Calculated properties

Crystal & Space group & System & Method & Result \\
\hline
Zr$_4$AsSe$_5$ & C2/m & - & r2SCAN+SOC & density of states within about 0.2 eV of the Fermi level 0.394 states/eV per atom \\
LiYbCd & P$\bar{6}$m2 & uniaxially strained by -4.5% along [11$\bar{2}$0] & PBEsol & density of states within about 0.2 eV of the Fermi level 0.704 states/eV per atom; uniaxial stress, positive in tension -1.506 GPa \\
CaCuAsF & P4/nmm & -0.5% uniaxial strain along [100] & PBEsol & density of states within about 0.2 eV of the Fermi level 0.367 states/eV per atom; energy relative to the unstrained cell 0.017 meV/atom; uniaxial stress, positive in tension -0.359 GPa \\
MnCu$_5$P & P4/mmm & - & PBEsol & density of states within about 0.2 eV of the Fermi level 0.487 states/eV per atom; spin polarisation near the Fermi level -22.98 %; largest spin moment on one atom 3.755 μB; magnetocrystalline anisotropy (positive for an easy axis) -0.014 meV/atom; magnetocrystalline anisotropy per volume (positive for an easy axis) -0.172 MJ/m³; orbital moment of the most magnetic element 0.007 μB \\